Task: estimate the r²SCAN on HSE06 geometries result for zirconium-site aluminum adjacent to oxygen-site chlorine in monoclinic ZrO<sub>2</sub> (No. 14) (charge -1, spin 1/2, on the O site with 3 Zr at a mean 2.09 Å, about C1 symmetry, nucleus: Zr with 7 O at 2.03 to 2.33 Å, 3.96 Å from the atom with the most spin) (remark: hardly checked against measurements for such a metal; much of the isotropic part may be the PAW potential's error; the isotropic part is numerically unsure by about 3 MHz; the orbital term is left out, and may be large; the isotropic part lacks core polarization; in a test radical the isotropic part was over 25% off the all-electron value).
Answer: a<sub>iso</sub>(⁹¹Zr) 5.67 MHz